Sr4O2I3Br [Cm]; PBEsol; bulk modulus K: 29 GPa
antiperovskite Mg3NBi; PBEsol; bulk modulus K: 78 GPa
hexagonal LiSrAs [P-6m2, #187]; PBEsol; bulk modulus K: 41 GPa
In2Ga3AlP6 [P-4m2]; SG4; bulk modulus K: 80 GPa
TiOs2Pb [Fm-3m]; PET-MAD-S 1.6 (machine-learned potential); bulk modulus K: 201 GPa
tetragonal Ga2NaRbSi2 [P4mm, #99]; PET-OMat-S (machine-learned potential); bulk modulus K: 15 GPa
cubic Ca2Sn [Fm-3m]; r2SCAN; bulk modulus K: 33 GPa
tetragonal SnInAu [P42/mmc, #131]; PBEsol; bulk modulus K: 74 GPa
rhombohedral Ga3In2As4Sb [R3m, #160]; PET-MAD-S 1.6 (machine-learned potential); bulk modulus K: 56 GPa
hexagonal AgKTe [P63/mmc, #194]; SevenNet-0 (machine-learned potential); bulk modulus K: 20 GPa
SnCd4Se5 [I-4]; PBEsol; bulk modulus K: 47 GPa
rhombohedral GaPdSrBa [R3m, #160]; PET-MAD-S 1.6 (machine-learned potential); bulk modulus K: 24 GPa
rhombohedral Ca2PI [R-3m, #166]; LDA; bulk modulus K: 41 GPa
orthorhombic MgSiAs2 (magnesium silicon arsenide) [Pna21, #33]; PET-MAD-S 1.6 (machine-learned potential); bulk modulus K: 61 GPa
rhombohedral Hg6CdS7 [R3m, #160]; PET-MAD-S 1.6 (machine-learned potential); bulk modulus K: 55 GPa
tetragonal NiW2 [I4/mcm, #140]; EAM (force field); bulk modulus K: 294 GPa
tetragonal PdSr2 [I4/mmm, #139]; SevenNet-l3i5 (machine-learned potential); bulk modulus K: 28 GPa
Ru3CdSiGe [I4/mmm]; PBEsol; bulk modulus K: 206 GPa
Ag3AuIn8 [Pm-3m]; PBEsol; bulk modulus K: 59 GPa
TiBiSe2 [P-6m2]; HSE06; bulk modulus K: 60 GPa
orthorhombic HgMgS2 [Pmc21, #26]; PBEsol; bulk modulus K: 58 GPa
LaAuCdSb2 [P3m1]; PBEsol; bulk modulus K: 56 GPa
cubic InCdLaSr [F-43m, #216]; PBEsol; bulk modulus K: 42 GPa
tetragonal TlNiSc2 [P4/mmm, #123]; HSE06; bulk modulus K: 86 GPa
orthorhombic AlGaBP3 [Imm2, #44]; PBEsol; bulk modulus K: 104 GPa
tetragonal Zn2CuPd [P4/mmm, #123]; PET-OMAD-S (machine-learned potential) (remark: doubtful: it relaxed to a cell whose proportions differ from the given one's by over 8%); bulk modulus K: 136 GPa
orthorhombic MoTiSi2 [Pmm2, #25]; PET-MAD-S 1.6 (machine-learned potential); bulk modulus K: 162 GPa
PdTl2Br6 [Fm-3m]; HSE06; bulk modulus K: 14 GPa
tetragonal InCaN [P4/nmm, #129]; r2SCAN; bulk modulus K: 77 GPa
tetragonal GaPtCoTi [I-4m2, #119]; MACE-MPA-0 (machine-learned potential); bulk modulus K: 184 GPa
orthorhombic Sn2Pd2CuAg3 [Amm2, #38]; PBEsol; bulk modulus K: 129 GPa
tetragonal NiMoTi2 [P4/mmm, #123]; HSE06; bulk modulus K: 172 GPa